## amorphous SiO2 with 4.1 OH per nm², reaction O-H* + SiMe3(NHSiMe3) → O-SiMe3* + SiMe3(NH2) (first ligand exchange), 1.45 nm² cell
HSE06-D3(BJ)//r2SCAN+rVV10 results
remark: not checked against measurements; one patch of a glass that a learned potential made
adsorption energy before reaction, E(adsorbed) − E(separated): -1.25 eV
overall reaction energy, from separated reactants to separated products: -0.80 eV
reaction energy for the lowest-energy site found, between separated reactants and separated products: -0.90 eV
energy change from separated reactants to products still adsorbed on the surface: -1.55 eV
energy needed to release the adsorbed product into the gas phase: 0.74 eV

## adsorbate-free Si(001)-(2×1) surface whose three outermost layers are germanium, reaction BH3(g) → BH2* + H* (dissociative adsorption) at the two atoms of one dimer (bare Ge and bare Ge), 2.36 nm² surface cell
RPBE//r2SCAN+rVV10 results
remark: not checked against measurements
adsorption energy before reaction, E(adsorbed) − E(separated): -0.84 eV
reaction energy relative to the separated reactants: -0.78 eV

## stepped Si(001)-(2×1) with nonrebonded SB steps, H-terminated except at the reaction site, reaction Si3H8(g) → Si2H5* + SiH3* (dissociative adsorption) at two neighbouring atoms of a step's edge (bare Si and bare Si), 4.73 nm² surface cell
r2SCAN+rVV10 results
remark: not checked against measurements
adsorption energy before reaction, E(adsorbed) − E(separated): -0.47 eV
reaction energy relative to the separated reactants: -2.47 eV